Calculations on AlSc on amorphous ZrO2 with DFT (r2SCAN) (remark: a learned potential made the glass) yield a work function of the parted electrode of 3.16 eV and a unrelaxed work of separation of 3.87 J/m².
With DFT (r2SCAN), we obtain for the a-HfO₂/TiW interface (remark: a learned potential made the glass) a work function of the parted electrode of 3.53 eV and a unrelaxed work of separation of 3.86 J/m².
With DFT (r2SCAN), we obtain for the a-Al₂O₃/NiTa interface (remark: a learned potential made the glass) a work function of the parted electrode of 4.13 eV and a unrelaxed work of separation of 2.33 J/m².
With DFT (r2SCAN), we obtain for the a-Al₂O₃/Fe₃Ti interface (remark: a learned potential made the glass) a work function of the parted electrode of 3.56 eV and a unrelaxed work of separation of 3.05 J/m².
Calculations on Zn3Ti on amorphous HfO2 with DFT (r2SCAN) (remark: a learned potential made the glass) yield a work function of the parted electrode of 3.84 eV and a unrelaxed work of separation of 1.56 J/m².
With DFT (r2SCAN), we obtain for ScSi on amorphous Al2O3 (remark: a learned potential made the glass) a work function of the parted electrode of 3.05 eV and a unrelaxed work of separation of 2.22 J/m².
With DFT (r2SCAN), we obtain for Sn3Mo on amorphous ZrO2 (remark: a learned potential made the glass) a work function of the parted electrode of 4.32 eV and a unrelaxed work of separation of 0.429 J/m².
Calculations on the a-Al₂O₃/AlOs interface with DFT (r2SCAN) (remark: a learned potential made the glass) yield a work function of the parted electrode of 4.22 eV and a unrelaxed work of separation of 2.06 J/m².
Calculations on Ca3Ti on amorphous HfO2 with DFT (r2SCAN) (remark: a learned potential made the glass) yield a work function of the parted electrode of 2.92 eV.
Calculations on the a-HfO₂/HfMo interface with DFT (r2SCAN) (remark: a learned potential made the glass) yield a work function of the parted electrode of 3.58 eV and a unrelaxed work of separation of 3.70 J/m².
With DFT (r2SCAN), we obtain for the a-HfO₂/Ga₃Ba interface (remark: a learned potential made the glass) a work function of the parted electrode of 2.31 eV and a unrelaxed work of separation of 1.63 J/m².
Calculations on the a-ZrO₂/La₃Ti interface with DFT (r2SCAN) (remark: a learned potential made the glass) yield a work function of the parted electrode of 2.84 eV.
Calculations on the a-HfSiO₄/GaW interface with DFT (r2SCAN) (remark: a learned potential made the glass) yield a work function of the parted electrode of 4.45 eV and a unrelaxed work of separation of 0.371 J/m².
With DFT (r2SCAN), we obtain for the a-HfO₂/Hf₃Nb interface (remark: a learned potential made the glass) a work function of the parted electrode of 3.59 eV and a unrelaxed work of separation of 3.82 J/m².
With DFT (r2SCAN), we obtain for the a-Al₂O₃/W₃Re interface (remark: a learned potential made the glass) a work function of the parted electrode of 4.21 eV and a unrelaxed work of separation of 2.43 J/m².
Calculations on the a-Al₂O₃/NbSn interface with DFT (r2SCAN) (remark: a learned potential made the glass) yield a work function of the parted electrode of 4.46 eV and a unrelaxed work of separation of 0.475 J/m².
With DFT (r2SCAN), we obtain for PtSr on amorphous ZrO2 (remark: a learned potential made the glass) a work function of the parted electrode of 2.60 eV and a unrelaxed work of separation of 2.28 J/m².
With DFT (r2SCAN), we obtain for the a-HfO₂/LuPt interface (remark: a learned potential made the glass) a work function of the parted electrode of 3.19 eV and a unrelaxed work of separation of 2.94 J/m².
Calculations on the a-HfO₂/TiZn interface with DFT (r2SCAN) (remark: a learned potential made the glass) yield a work function of the parted electrode of 3.63 eV and a unrelaxed work of separation of 2.62 J/m².
Calculations on the a-HfO₂/Ti₃Ta interface with DFT (r2SCAN) (remark: a learned potential made the glass) yield a work function of the parted electrode of 3.63 eV and a unrelaxed work of separation of 3.80 J/m².
Calculations on IrSb on amorphous Al2O3 with DFT (r2SCAN) (remark: a learned potential made the glass) yield a work function of the parted electrode of 4.44 eV and a unrelaxed work of separation of 0.134 J/m².
Calculations on the a-HfSiO₄/Ca₃Ba interface with DFT (r2SCAN) (remark: a learned potential made the glass) yield a work function of the parted electrode of 2.56 eV.
With DFT (r2SCAN), we obtain for the a-ZrO₂/Al₃Sb interface (remark: a learned potential made the glass) a work function of the parted electrode of 4.20 eV and a unrelaxed work of separation of 1.86 J/m².
With DFT (r2SCAN), we obtain for the a-HfO₂/Ir₃Mo interface (remark: a learned potential made the glass) a work function of the parted electrode of 4.60 eV and a unrelaxed work of separation of 2.65 J/m².
With DFT (r2SCAN), we obtain for the a-ZrO₂/Ga₃Be interface (remark: a learned potential made the glass) a work function of the parted electrode of 4.12 eV and a unrelaxed work of separation of 1.52 J/m².
With DFT (r2SCAN), we obtain for the a-HfO₂/BiTa interface (remark: a learned potential made the glass) a work function of the parted electrode of 4.07 eV and a unrelaxed work of separation of 0.336 J/m².
With DFT (r2SCAN), we obtain for the a-Al₂O₃/Lu₃Bi interface (remark: a learned potential made the glass) a work function of the parted electrode of 3.09 eV and a unrelaxed work of separation of 2.43 J/m².
With DFT (r2SCAN), we obtain for the a-Al₂O₃/W₃Ta interface (remark: a learned potential made the glass) a work function of the parted electrode of 4.16 eV and a unrelaxed work of separation of 2.92 J/m².
With DFT (r2SCAN), we obtain for the a-HfSiO₄/Cd₃Pt interface (remark: a learned potential made the glass) a work function of the parted electrode of 3.87 eV and a unrelaxed work of separation of 0.518 J/m².
Calculations on the a-HfO₂/Sb₃Au interface with DFT (r2SCAN) (remark: a learned potential made the glass) yield a work function of the parted electrode of 4.49 eV and a unrelaxed work of separation of 0.395 J/m².
Calculations on the a-HfO₂/Ta₃W interface with DFT (r2SCAN) (remark: a learned potential made the glass) yield a work function of the parted electrode of 3.98 eV and a unrelaxed work of separation of 3.35 J/m².
Calculations on Ir3Ga on amorphous HfSiO4 with DFT (r2SCAN) (remark: a learned potential made the glass) yield a work function of the parted electrode of 4.63 eV and a unrelaxed work of separation of 0.855 J/m².